Simulation summary

Q: What does GGA-PBE give for NiGa2 (Fm-3m)?
A: The crystallographic density D_x is 7.09 g/cc, the energy relative to competing phases is 41 meV atom⁻¹, the cohesive energy of the solid is 3.65 eV atom⁻¹ and the DOS(E_F) is 0.42 per eV per atom.

Q: What does r²SCAN+rVV10 give for InSe (R-3m)?
A: The largest principal effective mass of holes is 1.74 mₑ, the vertical energy spacing from the valence band edge to the next band below is 1.22 eV, the smallest splitting between the lowest and next conduction bands near the conduction band minimum is 1.69 eV, the minimum VB1–VB2 splitting over states near the VBM is 1.12 eV and the max(⟨m_e*⟩, ⟨m_h*⟩) is 0.30 mₑ.
In experiments on InSe (γ, R3m), the hole mass is 0.17 m_e (along c, photoluminescence).

Task: estimate the r2SCAN meta-GGA result for LiIr2Sb (I4/mmm).
Answer: crystallographic density D_x 14.53 g/cc, cohesive energy of the solid 4.84 eV atom⁻¹ and DOS(E_F) 0.30 per eV per atom

Task: estimate the r²SCAN+rVV10 result for LiSr2CuAs2 (Pmmn).
Answer: largest principal effective mass of holes 0.949 mₑ, vertical energy spacing from the valence band edge to the next band below 0.11 eV and limited electron DOS mass 0.70 mₑ

Task: estimate the r²SCAN+rVV10 result for Pb3S2I2 (R-3m).
Answer: cell volume per atom 32.3 Å³/atom

Q: What does r²SCAN+rVV10 give for Rb3P4F3 (P2/m)?
A: The crystallographic density D_x is 3.72 g/cc, the energy relative to competing phases is 58 meV atom⁻¹ and the cohesive energy of the solid is 3.63 eV atom⁻¹.

Task: estimate the r2SCAN meta-GGA result for SrPtAs (I4_1md).
Answer: cell volume per atom 23.2 Å³/atom

Q: What does a symmetry test for piezoelectricity give for NaDyTi2O6 (P2_1/m)?
A: The maximum energy harvesting figure of merit e31,f²/ε is 0.0 GPa, the piezoelectric d coefficient for hydrostatic loading is 0.0 pC/N, the maximum shear piezoelectric coefficient is 0.0 pC/N and the highest piezoelectric coupling k² for thickness-shear vibration is 0.0 %.

Q: What does r2SCAN meta-GGA give for KNaO (P-62m)?
A: The crystallographic density D_x is 2.71 g/cc, the energy relative to competing phases is 64 meV atom⁻¹ and the cohesive energy of the solid is 2.79 eV atom⁻¹.

Q: What does PBEsol, quasi-harmonic to first order give for PrPaB4C4 (P4/m)?
A: The average linear thermal expansion coefficient at room temperature (PBEsol) is 4.9 ppm/K, the PBEsol mean coefficient of linear thermal expansion (CLTE) between 300 and 1000 K is 6.4 ppm/K and the GGA-PBEsol mean Grüneisen coefficient at room temperature is 1.14.

Q: What does HSE06 hybrid DFT give for Ag2ScInF12 (P-1)?
A: The calculated min. direct gap is 2.64 eV.

Q: What does r²SCAN+rVV10 give for La2C2I (C2/c)?
A: The cell volume per atom is 23.7 Å³/atom.

Q: What does r2SCAN meta-GGA give for Na2Sr(CO3)2 (P1) (remark: without LO-TO splitting)?
A: The highest optical phonon frequency at Γ is 1464 cm^-1.

Q: What does r²SCAN+rVV10 give for Tl2WO4 (F-43m)?
A: The ΔE_f is -1.43 eV atom⁻¹.
Experimentally, Tl2WO4 (phase not stated) has a formation enthalpy of -1159 kJ/mol, or -1.716 eV/atom (298 K).

Q: What does r2SCAN meta-GGA give for RbCd2As2H (I4mm)?
A: The cell volume per atom is 25.1 Å³/atom.

Q: What does r²SCAN+rVV10, from the Fermi surface give for Lu3Sn2Ge3 (Cmcm)?
A: The average unscreened plasma frequency is 3.83 eV.

Q: What does r2SCAN meta-GGA give for Na2PbMgO4 (P2/m)?
A: The crystallographic density D_x is 5.88 g/cc, the energy relative to competing phases is 32 meV atom⁻¹ and the cohesive energy of the solid is 4.09 eV atom⁻¹.

Task: estimate the HSE06+D3 result for Li2(NH2)Br (Pm).
Answer: ΔE_f -0.94 eV atom⁻¹

Task: estimate the r2SCAN meta-GGA result for ScZr2Tc (Fm-3m) (remark: the magnetic order is undecided).
Answer: largest atomic magnetic moment 0.08 μ_B, J_s 0.03 T, unsigned degree of spin polarisation at E_F 1 % and min(E_non-FM) − E_FM 0.0 meV per magnetic atom

Q: What does r2SCAN meta-GGA give for RbLiO (P6_3/mmc)?
A: The ΔE_f is -1.40 eV atom⁻¹.

Q: What does r²SCAN+rVV10 give for Cs2TiOF4 (P4/nmm)?
A: The pressure derivative of the average refractive index (dn/dP) is 20.65 10⁻³ per GPa, the maximum stress-optic coefficient is 25.4 per TPa, the highest AO figure of merit for longitudinal acoustic waves is 48.65 10⁻¹⁵ s³/kg and the max. Brillouin FOM (n⁷p²/ρv) is 292.9 10⁻⁹ m² s/kg.

Q: What does GGA-PBE give for Ba4Pt5Si3 (R3)?
A: The spin polarization of the current (negative for minority spin) is 0.0 %.

Q: What does r2SCAN meta-GGA give for Th2WTeO10 (P-1)?
A: The crystallographic density D_x is 7.51 g/cc, the energy relative to competing phases is 31 meV atom⁻¹ and the cohesive energy of the solid is 6.32 eV atom⁻¹.

Q: What does r2SCAN meta-GGA give for Li8MgNp2O12 (P-1)?
A: The crystallographic density D_x is 5.36 g/cc, the energy relative to competing phases is 46 meV atom⁻¹ and the cohesive energy of the solid is 4.98 eV atom⁻¹.

Q: What does r²SCAN+rVV10 give for Al2SnI2 (I-4m2)?
A: The cell volume per atom is 35.0 Å³/atom.

Q: What does r²SCAN, for the best-conducting or the mean polarisation give for SrCuGe (P-6m2) (remark: above a zero of ε1 at 0.94 eV that is too damped to count)?
A: The lowest plasmon energy for the most conductive or the average polarisation is 3.11 eV.

Task: estimate the r2SCAN meta-GGA result for Ba2Tl3Sn (P3m1).
Answer: ΔE_f -0.53 eV atom⁻¹

Q: What does r²SCAN+rVV10 give for NaCuP (P6_3/mmc)?
A: The width of the transparency window above the lowest plasmon is 0.30 eV, the hyperbolic bandwidth is 1.40 eV, the C* (CIE L*C*h) is 54, the CIELAB lightness is 80, the colour coordinate a* is -2 and the b* is 54.

Q: What does r²SCAN+rVV10 give for CaZrNI3 (P2_1/c)?
A: The ΔE_f is -1.74 eV atom⁻¹.

Q: What does r2SCAN meta-GGA give for Li2CdZnF6 (R3)?
A: The cell volume per atom is 11.0 Å³/atom.

Q: What does r2SCAN meta-GGA give for Nd2Ti2O7 (I-42d)?
A: The crystallographic density D_x is 5.97 g/cc and the energy relative to competing phases is 44 meV atom⁻¹.
In the lab, Nd2Ti2O7 (P21/m) shows a density of 5850 kg/m³, or 5.85 g/cm³.

Task: estimate the r2SCAN meta-GGA result for CaNiSi3 (P4mm).
Answer: net magnetization 0.00 μB/atom